Computed values

r2SCAN predicts that AuBiAs6P8 (space group Pnma) has a formation energy from the elements of -0.03 eV per atom.

HSE06 predicts that Cs2AgYF6 (space group Fm-3m) has a high-frequency dielectric constant ε_∞ of 2.26, a lowest optical phonon frequency at Γ of 20 cm-1 and a maximum zone-center phonon frequency with LO-TO splitting of 483 cm-1.